{"formula": "ordered Hf₀.₅Ti₀.₅C", "sg": "P3m1, #156", "xc": "LDA", "unit-cell parameter a [angstrom]": 3.685, "c lattice constant [angstrom]": 4.418, "mass density [g/cc]": 8.003, "mean nearest-neighbor separation [angstrom]": 2.128, "mean Ti–neighbor distance (4 nearest neighbors) [angstrom]": 2.133}
{"formula": "Pb₄S₂SeTe", "sg": "R3m, #160", "xc": "PET-OMAD-S (machine-learned potential)", "formation enthalpy [eV/atom]": -0.49}